DFT results

Ta₂ReB₂ in P4/mbm by isotropic Eliashberg theory in PBEsol → superconducting transition temperature from isotropic Eliashberg theory 0.7 K
NaTl-type LiZn in Fd-3m by isotropic Eliashberg theory in PBEsol → superconducting transition temperature from isotropic Eliashberg theory 0.4 K
AuCd-type MoIr by isotropic Eliashberg theory in PBEsol → superconducting transition temperature from isotropic Eliashberg theory 1.0 K [experimental value: superconducting temperature 8.8 K (orthorhombic)]
RuCuBe₂ in Fm-3m by isotropic Eliashberg theory in PBEsol → superconducting transition temperature from isotropic Eliashberg theory 0.0 K
Li₂PdBi in F-43m by isotropic Eliashberg theory in r2SCAN → superconducting transition temperature from isotropic Eliashberg theory 1.0 K
NiAs-type TiSb by isotropic Eliashberg theory in PBEsol → superconducting transition temperature from isotropic Eliashberg theory 0.0 K
YRhSi₂ in Cmcm by isotropic Eliashberg theory in PBEsol → superconducting transition temperature from isotropic Eliashberg theory 3.4 K
HgIn in R-3m by isotropic Eliashberg theory in r2SCAN → superconducting transition temperature from isotropic Eliashberg theory 4.2 K [experimental value: superconducting temperature 3.81 K]
C15 RbBi₂ by isotropic Eliashberg theory in PBEsol → superconducting transition temperature from isotropic Eliashberg theory 3.4 K [experimental value: superconducting temperature 4.25 K]
cubic perovskite BaNbO3 in Pm-3m by isotropic Eliashberg theory in PBEsol → superconducting transition temperature from isotropic Eliashberg theory 0.0 K
PdBeAs in F-43m by isotropic Eliashberg theory in PBEsol → superconducting transition temperature from isotropic Eliashberg theory 7.0 K
NaCl-type ThP by isotropic Eliashberg theory in PBEsol → superconducting transition temperature from isotropic Eliashberg theory 0.0 K